{"formula": "Ba7Lu3Bi5O24", "sg": "P21/m, no. 11", "xc": "r2SCAN meta-GGA", "V/N [Å³ per atom]": 15.7}
{"formula": "AgSn2Bi3", "sg": "P-3m1", "xc": "r²SCAN+rVV10", "calculated density [g/cm³]": 9.32, "E_compound − E_competing phases [meV per atom]": 127, "atomization energy per atom [eV per atom]": 2.83, "D(EF) [per eV per atom]": 0.55}
{"formula": "LiMn8N12", "sg": "P-6m2, no. 187", "xc": "r2SCAN meta-GGA", "V/N [Å³ per atom]": 11.7}
{"formula": "ThMn3Au2", "sg": "P6/mmm, no. 191", "xc": "LDA, by the generalised Bloch theorem", "spin-spiral energy gain over the lowest collinear state from the generalized Bloch theorem [meV per magnetic atom]": 0.0}
{"formula": "Nb2VO6", "sg": "P42/mnm, no. 136", "xc": "r²SCAN+U", "highest magnetic moment on any atom [μB]": 2.04, "magnetic polarization J [T]": 0.00, "energy gain of the FM state over the most stable alternative spin configuration [meV per magnetic atom]": -13}
{"formula": "MgSi(BO3)2", "sg": "R-3", "xc": "AFQMC on cohesion (against r²SCAN)", "AFQMC correction to the cohesive energy [eV per atom]": -0.03}
{"formula": "Mo4Ni3Si5 (001)", "sg": "Amm2, no. 38", "case": "spin-unpolarized", "xc": "r2SCAN meta-GGA", "E_surf [J m⁻²]": 1.96}
{"formula": "Sc2(CN2)3", "sg": "R-3c, no. 167", "xc": "SCAN", "V/N [Å³ per atom]": 13.4}
{"formula": "TiV8", "sg": "P-3m1, no. 164", "xc": "DFT (PBEsol)", "V/N [Å³ per atom]": 13.3}
{"formula": "MgGeS3", "sg": "P-1, no. 2", "case": "spin-unpolarized", "xc": "r²SCAN+rVV10", "V/N [Å³ per atom]": 22.1}
{"formula": "Sc2Ga3N5", "sg": "P2/m", "xc": "r2SCAN meta-GGA", "V/N [Å³ per atom]": 11.5}
{"formula": "RbBaHgSb", "sg": "P4/nmm, no. 129", "xc": "r2SCAN meta-GGA", "shear modulus μ [GPa]": 12, "Young's modulus E [GPa]": 31}